Computed values

Q: What does detailed balance with unit sticking on RPBE//rev-vdW-DF2 give for CoCl2 adsorbed on Si-terminated CoSi2(111) (remark: the same calculation in rev-vdW-DF2 missed its lab check on binding energies)?
A: The log₁₀ of the desorption rate coefficient in s⁻¹ at 200 °C is -6.9, the log₁₀ of the desorption rate coefficient in s⁻¹ at 300 °C is -2.7 and the log₁₀ of the desorption rate coefficient in s⁻¹ at 400 °C is 0.2.

Task: estimate the optB88-vdW//r²SCAN+rVV10 result for the reaction MoCl5 → MoCl4* + Cl* at a full inhibitor layer of acetylacetone (enol) (bound by Hacac → C5H7O2* + ½ H2; 2.5 per nm²), less one molecule per cell, on bare Ru(0001) surface (lateral cell area: 1.57 nm²) (remark: not checked against measurements; its electronic state is in doubt).
Answer: E_TS relative to the separated reactants -4.06 eV and inhibitor-induced shift in transition-state energy (inhibited minus uninhibited surface, each at its best site) 0.90 eV

Q: What does ωB97M-V//PBE0-D3(BJ) give for gaseous SiBr2?
A: The ground-state spin multiplicity is 1.

Task: estimate the harmonic transition-state theory on optB88-vdW//rev-vdW-DF2 result for the elementary step TiNBr₂* + H* → TiNBr* + HBr* on N/Ti-terminated TiN(100) (remark: the same calculation in rev-vdW-DF2 missed its lab check on barriers; freeing the products takes more than this barrier; only an estimate, as no saddle converged; a reactant or product has no intact minimum).
Answer: lg(k_f/s⁻¹) at 200 °C, site-normalised, unit coverages -9.6, lg(k_f/s⁻¹) at 300 °C, site-normalised, unit coverages -5.5 and lg(k_f/s⁻¹) at 400 °C, site-normalised, unit coverages -2.5

Q: What does DD-PBE0 give for a peroxo defect of charge +2 arising from hole self-trapping in noncrystalline Ga-Zn oxide (Ga:Zn molar ratio 1:5) (on atoms near (within a few Å of) an O site of the highest valence state, which started with Zn bonds of 1.91, 1.92, 2.06 and 2.08 Å) (remark: a learned potential made the glass; not checked against measurements, and a related check on crystals missed; a single hole may be bound too weakly; one site in one model; a lower form of another sort isn't counted)?
A: The effective U parameter (correlation energy) is -0.53 eV.

Task: estimate the a collision-limit estimate on CCSD(T)//PBE0-D3(BJ) result for the gas-phase reaction GaEt3(OH2) → GaEt3 + H2O (remark: not checked against measurements).
Answer: log10(k∞,max/s⁻¹) at 200 °C 12.7

Task: estimate the DFT-r2SCAN result for MoP (P-6m2, No. 187) (WC-type crystal, [2-1-10] tensile test, cell otherwise free to relax).
Answer: d(Mo–P) of the most stretched bond at tensile strain ε = 12.5% 2.527 Å, d(Mo–P) of the most stretched bond at tensile strain ε = 15% 2.538 Å, d(Mo–P) of the most stretched bond at tensile strain ε = 17.5% 2.549 Å, d(Mo–P) of the most stretched bond at tensile strain ε = 20% 2.560 Å, d(Mo–P) of the most stretched bond at tensile strain ε = 22.5% 2.571 Å and d(Mo–P) of the most stretched bond at tensile strain ε = 25% 2.580 Å

Task: estimate the ωB97M-V/C-PCM//B3LYP-D4 result for the Si–N bond-breaking reaction between H₃PO₄ and Si(NH₂)₃-NH₂ (silicon nitride in the cluster approximation) under aqueous conditions (associative pathway, 3 additional explicit waters, etchant concentration 1 mol/L) (remark: this method missed its lab check; the change with temperature is unreliable; ωB97M-V's Si-N barriers are far below those from measured etch rates).
Answer: base-10 logarithm of the per-bond Eyring rate in s⁻¹ at 80 °C and an etchant concentration of 1 mol L⁻¹ 5.0 and base-10 logarithm of the per-bond Eyring rate in s⁻¹ at 160 °C and an etchant concentration of 1 mol L⁻¹ 6.5

Q: What does PBEsol + non-self-consistent spin-orbit coupling on rescaled r²SCAN geometries give for a free-standing 1.9 nm thick (111) film of Ag (Fm-3m) (8 atomic layers, 300 K, current along [1-21]) (remark: not checked against measurements)?
A: The Sharvin conductance per unit width is 20.9 G₀/nm, the specific ballistic conductance G_b/A is 0.866 ×10¹⁵ S/m², the ratio of ballistic conductance per cross-sectional area to that of the bulk is 0.978 and the electrical conductivity normalized to the bulk value for the same constant relaxation time is 0.947.

Q: What does B2GP-PLYP-D3(BJ)//ωB97X-D3(BJ) give for the gas-phase dissociative electron attachment e⁻ + SnF2(OH) → SnF2⁻ + OH (remark: not checked against measurements)?
A: The thermochemical threshold E_th(0 K) is 0.47 eV.

Q: What does r²SCAN+rVV10 give for a cluster of 5 Ag atoms on a WS₂ monolayer (most stable 3D or vertical isomer) (remark: the program warned about an electronic state)?
A: The minimum Ag–Ag distance within the cluster is 2.68 Å, the distance to the nearest surface S atom is 2.61 Å, the net atomic charge summed over the cluster, Bader method is 0.50 e, the cluster net spin magnetic moment from Hirshfeld analysis is 0.5 μ_B and the E_adh, frozen free-cluster reference (positive = bound) is 2.31 eV.

Task: estimate the DFT (LDA) result for rutile-phase TiO₂ containing 2 Nd in place of Ti and 1 vacant O site per 16 formula units (energetically most favorable arrangement found, stress-free (P1), referred to the ideal rutile cell with a ≤ b) (remark: the same calculation in r2SCAN+rVV10 missed its lab check; the rutile cell is partly reconstructed; the rutile cell can't hold a distortion that may lower it; the cell is polar, so this may be a frozen ferroelectric's response; undoped rutile TiO2 comes out much too soft).
Answer: ω_soft (E ∥ a) 210 cm^-1, soft phonon frequency for polarization along b 61 cm^-1, ω_soft (E ∥ c) 50 cm^-1, fractional soft-mode contribution to ε_ion along a 0.11, b-axis soft-mode contribution normalized to the b-axis ionic dielectric constant 0.17 and soft-mode share of the c-axis lattice permittivity 0.39